Calculated properties

With rev-vdW-DF2, we obtain for the reaction N2* → 2 N* on Si-terminated NbSi2(10-12) precovered with 5.9 N per nm² (slab area 1.53 × 10⁻¹⁴ cm² per cell) (remark: not checked against measurements; the surface itself rearranges; the layer rearranges into a lower form than its reference) a reaction energy (each species adsorbed separately) of -1.16 eV.
Calculations on the reaction WCl5 → WCl4* + Cl* (dissociative adsorption) on bare Nb(110) (1.23 nm² cell) with rev-vdW-DF2//r2SCAN+rVV10 (remark: not checked against measurements; other bonds change too) yield a reaction energy (from the separated reactants to the product) of -7.94 eV.
With rev-vdW-DF2, we obtain for the reaction Cu(Cp)* → Cu(cyclo[CCHCHCHCH])* + H* on Cu(111) (remark: this method puts whole depositions too far uphill; an adsorbate's ring lies on the surface, and has nearly left its metal) a reaction energy (each species adsorbed separately) of 0.73 eV.
With rev-vdW-DF2, we obtain for the reaction Cu(cyclo[CCH2CH2CHCHCH2CH2CH])* → Cu* + cyclo[CCH2CH2CHCHCH2CH2CH]* on Al/Cu-terminated θ-CuAl2(101) (remark: this method puts whole depositions too far uphill) a reaction energy (each species adsorbed separately) of -0.12 eV.
With rev-vdW-DF2//r2SCAN+rVV10, we obtain for the reaction In (second layer) + Si (top layer) → In (top layer) + Si (second layer) (direct exchange between the top two layers; the two bonded atoms swap places directly, with no adatom or vacancy to help) on clean Si(001)-2×1 with +3.0% in-plane biaxial strain (slab model with a 2.51 nm² lateral cell) (remark: not checked against measurements; a bare dimer is flat rather than buckled in some state; its electronic state is in doubt; on this stretched face a flat dimer may be lower) a reaction energy of -0.69 eV.
With optB88-vdW//rev-vdW-DF2, we obtain for the SiH3Br* → SiH2Br* + H* elementary reaction on Si-terminated ZrSi2 ((021) facet, axes c < a < b) (remark: not checked against measurements) a reaction energy (each species adsorbed separately) of -1.17 eV.
With optB88-vdW//rev-vdW-DF2, we obtain for the conversion of one adsorbed N2H4 to 2 adsorbed NH2 species on the iridium (211) surface precovered by NH at an areal density of 9.1 per nm² (slab area 1.09 × 10⁻¹⁴ cm² per cell) (remark: not checked against measurements; the layer rearranges into a higher form than its reference, and a lower one may exist) a reaction energy (each species adsorbed separately) of -0.93 eV.
Calculations on *HCOOH → *COOH + *H on Mo(110) predosed with iodine to 5.3 atoms nm⁻² (slab area 1.12 × 10⁻¹⁴ cm² per cell) with r2SCAN+rVV10//rev-vdW-DF2 (remark: not checked against measurements) yield a reaction energy (each species adsorbed separately) of -0.56 eV.
With RPBE//rev-vdW-DF2, we obtain for the reaction Co(tmeda)Cl* + AlH3Cl* → CoH(tmeda)Cl* + AlH2Cl* on Al/Co-terminated CoAl(110) (tmeda: tetramethylethylenediamine) (remark: this method puts whole depositions too far uphill; the program warned about an electronic state) a reaction energy (each species adsorbed separately) of -0.95 eV.
Calculations on CH3CCH2* dissociation to CH2CCH2* + H* on the HfN(100) surface exposing both Hf and N with rev-vdW-DF2 (remark: not checked against measurements) yield a reaction energy (each species adsorbed separately) of -0.08 eV.
With rev-vdW-DF2//r2SCAN+rVV10, we obtain for the reaction SnH2* → SnH* + H* (decomposition of an adsorbed fragment; the group's H moves to a surface Ge atom that is bonded to its site) bridging neighbouring atoms of two dimers in one row (Ge and Ge) on otherwise clean Ge(001)-2×1 (2.56 nm² cell) (remark: not checked against measurements; a state with two lone dangling bonds may have a lower, spin-polarized form; the surface rearranged as it relaxed) a reaction energy of -0.81 eV.
With r2SCAN+rVV10, we obtain for the etch step (*N)2(*NH)SiF + COF2(g) → (*N)2SiF2 + *NH(COF) (COF2 breaking the Si-N back bond (to *NH)) on amorphous Si3N4 with surface concentrations [F] = 4.3 nm⁻² and [NH] = 4.3 nm⁻² (cleavage of the 1.69 Å bond of the Si initially coordinated by F at 1.59 Å and N at 1.69, 1.80 and 1.84 Å, cell area 1.16 nm²) (remark: not checked against measurements; its edge-sharing tetrahedra may be unusually reactive; one patch of a glass that a learned potential made; one site of one small amorphous model; other bonds change too; the path runs on past a lower adduct; the surface is metastable, as it has a lower form) a reaction energy (from the separated reactants to the product) of 0.67 eV.
Calculations on the reaction Hf(cyclo[CCHCHCHCH])(Cp)* → Hf(Cp)* + cyclo[CCHCHCHCH]* on Si-terminated HfSi(210) (axes b < c < a) with RPBE//rev-vdW-DF2 (remark: this method puts whole depositions too far uphill) yield a reaction energy (each species adsorbed separately) of 0.13 eV.
With r2SCAN+rVV10//rev-vdW-DF2, we obtain for CH3CH2C* → CH3CHC* + H* over the clean Al-terminated D023-ZrAl3(110) surface (remark: not checked against measurements) a reaction energy (each species adsorbed separately) of 0.15 eV.
Calculations on the reaction Ta(CH3O)4N* → Ta(CH3O)4* + N* on N-terminated ε-TaN(10-11) with rev-vdW-DF2 (remark: this method puts whole depositions too far uphill) yield a reaction energy (each species adsorbed separately) of -0.13 eV.
Calculations on the NiSi(010) surface step SiFN(CH3)2(ad) → SiN(CH3)2(ad) + F(ad) (Ni/Si-terminated, cell edges b < a < c) with r2SCAN+rVV10//rev-vdW-DF2 (remark: not checked against measurements) yield a reaction energy (each species adsorbed separately) of 0.08 eV.
With r2SCAN+rVV10//rev-vdW-DF2, we obtain for RuH2(PF3)3* dissociation to RuH(PF3)3* + H* on the RuAl(110) surface exposing both Al and Ru (remark: this method puts whole depositions too far uphill; the slab's lower magnetic state isn't used) a reaction energy (each species adsorbed separately) of -0.32 eV.
With optB88-vdW//rev-vdW-DF2, we obtain for the reaction Pt(cod)* → Pt(cyclo[CH2CH2CHCHCH2CHCHCH])* + H* on Pt(111) (cod: 1,5-cyclooctadiene) (remark: this method puts whole depositions too far uphill) a reaction energy (each species adsorbed separately) of 0.41 eV.
With rev-vdW-DF2, we obtain for the reaction Al(CH3CH(CH2)CH3)2(dmap)* → Al(CH3CH(CH2)CH3)(dmap)* + CH3CH(CH2)CH3* on Al/Cu-terminated η2-CuAl(001) (axes b < c < a) (dmap: 1-dimethylamino-2-propoxide) (remark: this method puts whole depositions too far uphill) a reaction energy (each species adsorbed separately) of -0.30 eV.
With rev-vdW-DF2, we obtain for Al(N(CH3)2)2(C5H5)_ads → Al(N(CH3)2)(C5H5)_ads + N(CH3)2_ads on the Al-terminated NiAl (100) surface (remark: this method puts whole depositions too far uphill; an adsorbate's ring lies on the surface, and has nearly left its metal) a reaction energy (each species adsorbed separately) of -0.15 eV.
Calculations on the reaction TiCpCl2* → TiCl2* + (Cp)* on Si/Ti-terminated C54-TiSi2(131) (axes a < b < c) with RPBE//rev-vdW-DF2 (remark: this method puts whole depositions too far uphill) yield a reaction energy (each species adsorbed separately) of -0.14 eV.
With optB88-vdW//rev-vdW-DF2, we obtain for the reaction SiH2Cl2* → SiHCl2* + H* on Si-terminated TaSi2(10-12) precovered with 3.9 N(CH3)2 per nm² (slab area 1.53 × 10⁻¹⁴ cm² per cell) (remark: not checked against measurements; an adsorbed state may be short-lived; it may split as it lands; the layer rearranges into a higher form than its reference, and a lower one may exist; the surface itself rearranges) a reaction energy (each species adsorbed separately) of -0.11 eV.
With optB88-vdW//rev-vdW-DF2, we obtain for the elementary step CH3N(CH3)CH2CH2* + * → CH3N(CH3)CHCH2* + H* on Ni2Al3(10-11) with Al termination (remark: not checked against measurements) a reaction energy (each species adsorbed separately) of -0.12 eV.
Calculations on the reaction Si-N + CH3OH → Si-OCH3 + H-N of one molecule with one Si-N bond in amorphous SiBCN (hydrogen content 8 at.%, cell composition Si28B24N54C8H10) (at one 1.77 Å bond picked for a low transition state, with the attacked Si bonded to 3 N and 1 C, and the leaving N to 1 H, 1 B and 1 Si at angles of 108° and 146° to the bond) with r2SCAN on r2SCAN+rVV10 geometries (remark: the same calculation in r2SCAN+rVV10 missed its lab check on reaction energies; the glass is a bond-switching model; other bonds change too; this glass's gap and easiest reactions may be those of defects) yield a reaction energy (from the free gas and the empty glass, negative if favourable) of -1.25 eV.